Computed values

When monoclinic PtPdSeS<sub>3</sub> (Cm) is calculated with SevenNet-l3i5 (machine-learned potential) (remark: doubtful: it includes the strain energy of another functional's geometry), the energy of mixing from PtPdS4 and PtPdSe4 in the C2/m structure is 1.527 meV/atom.